DFT results

Compound & Symmetry & Case & Theory & Remark & Result \\
\hline
gaseous Ga(NMe2)2 & - & name: bis(dimethylamido)gallium & ωB97M-V//ωB97X-D3(BJ) & - & ΔE for cation relaxation from the neutral equilibrium structure -1.14 eV; E(anion, optimized) − E(anion, neutral geometry) -0.48 eV \\
Σ67 (337)[1-10] symmetric tilt grain boundary in diamond-cubic Si & - & - & DFT (PBEsol) & from thin grains and few k-points, so it can be tenths of an eV off; a lower structure may exist; may depend on the cell's size & calculated band gap 0.69 eV \\
dissociative electron capture by gaseous CF2Cl to give CFCl + F⁻ & - & - & ωB97M-V//ωB97X-D3(BJ) & not checked against measurements & thermodynamic energy threshold E_thr at 0 K 0.58 eV \\
heavily tin-doped 3C-SiC (F-43m, doping concentration 3.0×10²¹ cm⁻³, 6.25% C-site substitution) & - & neutral dopants in a periodic supercell, undoped r2SCAN lattice parameters, without SOC & r2SCAN meta-GGA & not checked against measurements; the doped cell is a semimetal; the valence band edge is ill-defined & calculated mean energy of the Sn p level in the gap (above the valence band edge) 0.66 eV; calculated bottom of the Sn p level in the gap (above the valence band edge) 0.20 eV; calculated top of the Sn p level in the gap (above the valence band edge) 1.11 eV; occupancy of the Sn p level in the band gap 100 %; share on Sn of the Sn p level in the gap 34 % \\
wurtzite AlN with Mg on 16.7% of the cation sites and Si on 16.7% of the cation sites & - & (0001) film at -3% biaxial strain, one quasi-random Al32Mg8Si8N48 cell & DFT (PBEsol) & not checked against measurements & longitudinal acoustic velocity along c (open circuit) 11.09 km/s \\
wurtzite GaN & P63mc & B–Li complex (B_Ga–Li_Ga), lowest-energy structure taken separately for each charge & DD-r2SCAN & not checked against measurements & lowest diagonal component of the elastic dipole tensor in its principal axes, for charge state -1 and a Fermi level at the valence band edge (positive if it swells the crystal) -15.5 eV; P2 (principal elastic dipole components ordered P1 ≤ P2 ≤ P3, positive = expansive), q = -1, EF = E_VBM -12.5 eV; largest eigenvalue of the defect force-dipole tensor at charge -1, with the Fermi level at the valence band edge (positive when the defect expands the lattice) -11.3 eV \\
organosilicate glass (SiCOH) with 25% of its bridges as Si-CH2-Si (Si32C16O48H32 model) & - & reaction Si-O + H2O → Si-OH + H-O of one molecule with one Si-O bond, at one 1.62 Å bond picked for a low product, with the attacked Si bonded to 4 O, and the leaving O to 2 Si at an angle of 162° to the bond, at the transition state & r2SCAN+rVV10 & the glass is a bond-switching model & Bader charge on the attacked Si atom 3.26 e; AIM charge on the departing oxygen atom -1.55 e; atoms-in-molecules (AIM) net charge of the molecule's oxygen -1.38 e; q_Bader(transferred H) 0.66 e \\
non-crystalline In–Ga–Zn oxide with [In]:[Ga]:[Zn] = 3:1:1 & - & In atom (neighbours O at 2.03, 2.15, 2.16, 2.16, 2.38 and 2.55 Å; nearest metal Zn at 3.00 Å; 2.77 Å from the defect) at interstitial H (charge +1; as a hydroxyl; nearest metals In at 2.6 Å, In at 2.6 Å, In at 2.8 Å, In at 2.9 Å and In at 3.1 Å) & r2SCAN meta-GGA & such values missed their lab check, which had only other elements; a learned potential made the glass & ¹¹⁵In C_Q -305 MHz; electric field gradient asymmetry parameter 0.68 \\
gas-phase reaction TaCl4(NEtMe) → TaCl4(NHMe) + C2H4 & - & - & r2SCAN-D4//PBE0-D3(BJ) & not checked against measurements & ΔH‡_298K for a single step 257.1 kJ mol⁻¹ \\
clean (111) surface of copper & - & surface Cu atom (bonded to 9 Cu, and to C and Fe of the adsorbate; level with the adsorbate-free surface's top heavy atom; one of 2 alike) beside reacted Fe(CO)5 (split into C4FeO4 (on Cu) and CO (on Cu)), adsorbate coverage of 1.14 per nm² & r2SCAN+rVV10 & other products may be lower & length of the shortest copper–copper bond 2.50 Å; upper end of the Cu–Cu bond-length range 2.59 Å; Cu–C(ads) bond length 2.11 Å; Cu–Fe(ads) bond length 2.49 Å \\
gaseous CuCl(PF3) & - & name: chloro(trifluorophosphine)copper & r2SCAN-D4//ωB97X-D3(BJ) & not checked against measurements & IE_v 9.93 eV; vertical EA 0.31 eV; EA (adiabatic) 1.07 eV; vertical photodetachment energy of the anion 3.60 eV \\
HfF4 adsorbed on the bare (0001) facet of Ru & - & associative (non-dissociative) adsorption at 0.99 nm⁻² & vdW-DF2 & the same calculation in r2SCAN+rVV10 missed its lab check & ΔE_ads (negative means binding) -0.62 eV \\
perovskite-type SrSnO3 & - & (001)-oriented film under 0% biaxial strain, Pnma phase, pseudocubic axes with a ≤ b, single domain, constant strain, T = 0 K & r2SCAN+rVV10 with PBEsol's Born charges and ε∞ & not checked against measurements & lowest eigenvalue of ε(0) 14.7; intermediate principal static relative permittivity 16.4; static relative permittivity εr (maximum principal value) 17.1 \\
β-Si3N4(0001) surface with initial F and NH coverages of 6.0 and 6.0 nm⁻², respectively, after uptake of 2.7 HF per nm² & - & lateral cell area of 1.50 nm² & r2SCAN+rVV10 & a rebuilt layer, which a real surface needn't reach; from a provisional projection & average ICOHP per intact Si–N backbond prior to modification, for raised surface Si coordinated to 3 added F -8.20 eV; post-modification average ICOHP of the intact back-bonds to N from a raised surface Si coordinated to 3 added F -7.18 eV \\
interstitial H near the interface of amorphous Al2O3 on β-Ga2O3(-201) & - & 4.0 Å into the β-Ga2O3 from interface 2, bonded to 1 O at charge +1, bonded to 2 Ga at charge -1 & HISS & one site in one model; shallow levels aren't counted & stable charge with the Fermi level at the VBM of β-Ga2O3 1 e; stable charge with the Fermi level at the CBM of β-Ga2O3 -1 e \\
CuAl2 & I4/mcm & randomly placed interstitial C atoms, 2.9 per 100 lattice sites, atoms at rest, averaged over directions & LDA + Kubo-Greenwood on PBEsol geometries & not checked against measurements & ρ0 24.8 μΩ cm; specific residual resistivity of the defects ρ0/c 8.7 μΩ cm per % of sites \\
Al(110) surface carrying 17.8 adsorbed fluorine atoms per nm², with no termination before adsorption & - & lateral cell area of 0.90 nm² & r2SCAN+rVV10 & a rebuilt layer, which a real surface needn't reach; from a provisional projection & pre-modification mean ICOHP of the Al-Al back bonds that survive, at surface Al that becomes bonded to 2 added F -2.33 eV; mean ICOHP of the intact Al–Al back bonds after modification, for surface Al bonded to 2 added F -3.03 eV \\
reaction WCp2* + O* → W(cyclo[CCHCHCHCH])(Cp)* + OH* on W(110) & - & - & harmonic transition-state theory on r2SCAN+rVV10//rev-vdW-DF2 & the same calculation in rev-vdW-DF2 missed its lab check on barriers & 200 °C forward rate constant per site at unit coverages, log10(k/s⁻¹) -6.6; 300 °C forward rate constant per site at unit coverages, log10(k/s⁻¹) -3.3; 400 °C forward rate constant per site at unit coverages, log10(k/s⁻¹) -0.9; 300 °C reverse rate constant per site at unit coverages, log10(k/s⁻¹) 2.0 \\
O vacancy with added 2 H near the interface of nitrided SiO2 on the polar faces of 4H-SiC & - & 0.9 Å into the amorphous SiO2 from interface 1, the Si face, (0001), of 4H-SiC against nitrided SiO2 & HSE06 hybrid DFT & one site in one model & net spin moment of the cell at charge +1 1 Bohr magnetons; Hirshfeld spin population of the most spin-polarized atom, C, charge state +1 0.65 Bohr magnetons \\
isolated Cl⁰–Sb⁰ atom pair & - & interaction energy as a fraction of the bare internuclear repulsion, lowest state identified & scalar-relativistic r2SCAN & not checked against measurements & V(r)/[Z₁Z₂e²/(4πε₀r)] at a separation of 0.6 Å 0.0448; V(r)/[Z₁Z₂e²/(4πε₀r)] at a separation of 0.7 Å 0.0312; V(r)/[Z₁Z₂e²/(4πε₀r)] at a separation of 0.8 Å 0.0218; V(r)/[Z₁Z₂e²/(4πε₀r)] at a separation of 0.9 Å 0.0158; V(r)/[Z₁Z₂e²/(4πε₀r)] at a separation of 1 Å 0.0117; V(r)/[Z₁Z₂e²/(4πε₀r)] at a separation of 1.1 Å 0.00868 \\
hydroxylated α-cristobalite SiO2(101) (single silanols, 4.9 OH/nm²) & - & Cl atom (in ClH2Si; bonded to Si; accepting an H bond from O) of the adsorbed product of the step O-SiMe3* + SiH2Cl2 → O-SiH2Cl* + SiMe3Cl (earlier: SiMe3(NMe2) binds at O-H and loses NMe2 as HNMe2), adsorbate coverage of 0.61 per nm² & r2SCAN on r2SCAN+rVV10 geometries & the product may have lower forms & ground-state partial charge on Cl from Bader analysis -0.76 e; final-state partial charge on Cl from Bader analysis, including the charge of the core hole 0.03 e; Bader electrons gained by the adsorbate upon core-hole creation (overestimates the charge transfer) 0.11 \\
gaseous InBrI & - & name: bromoiodoindium & binary-encounter-Bethe (BEB) theory on Hartree-Fock orbitals with an ωB97M-V threshold & not checked against measurements & total ionisation cross section σ_ion for 10 eV electrons 0.224 Å²; total ionisation cross section σ_ion for 12 eV electrons 1.27 Å²; total ionisation cross section σ_ion for 15 eV electrons 3.79 Å²; total ionisation cross section σ_ion for 20 eV electrons 7.17 Å²; total ionisation cross section σ_ion for 30 eV electrons 10.7 Å²; total ionisation cross section σ_ion for 50 eV electrons 13.0 Å² \\
reaction Al(CH3)(Cp)* → Al(CH3)* + (Cp)* on Al-terminated RuAl(100) & - & - & harmonic transition-state theory on RPBE//rev-vdW-DF2 & - & log10 of the forward rate constant in s⁻¹ at 200 °C 9.5; log10 of the forward rate constant in s⁻¹ at 300 °C 10.3; log10 of the forward rate constant in s⁻¹ at 400 °C 10.9; 300 °C reverse rate constant per site at unit coverages, log10(k/s⁻¹) 10.0 \\
C_N at the 180° (21-30) domain wall in wurtzite AlN & - & array of kinks spaced 2.5 cells apart on an IDB*, wall moves as the kinks move, defect of charge -1, wall area 123 Å²/defect & PBEsol on r2SCAN+rVV10 geometries & not checked against measurements; uncorrected for its images' field, which can attract the wall & defect-to-DW binding energy (positive means attraction) 0.010 eV; magnitude of the defect energy difference between the two domains 0.000 eV \\